Simulation summary

Within HSE06, the (11-20) facet of ilmenite sodium bismuthate(V) (film 11.2 angstroms in thickness) is found to have an ionization potential of 8.16 eV.

Within PBE, Al2GaO6Y in R3 is found to have a bulk modulus of 176 GPa.

antiperovskite Sc3InC in Pm-3m was studied in PBE, where its density of states within about 0.4 eV of the Fermi level equals 0.311 states/eV per atom and its highest zone-centre vibration of the computed cell equals 516.7 cm⁻¹.

Within HSE06@PBE, Na2NbO6Ta in P4/m is found to have a calculated band gap of 3.77 eV.

Within PBE, AlO4ScZn in R3m (remark: doubtful) is found to have a hole mass (harmonic mean over directions) of 1.931 m_e.

Within HSE06, a sheet of Zr2Te3Se (remark: doubtful: this k-mesh is coarse for a metal) is found to have a work function of 4.70 eV.

the MoSi8W3 (010) surface in Cmmm (film 7.9 angstroms in thickness) was studied in PW91, where its density of states within about 0.2 eV of the Fermi level equals 0.548 states/eV per atom.

Neutral Cr_{Cd} in spinel cadmium thiochromite (28-atom cell, μ_i = μ_i(pure element)) was studied in r2SCAN, where its defect formation energy equals 0.37 eV.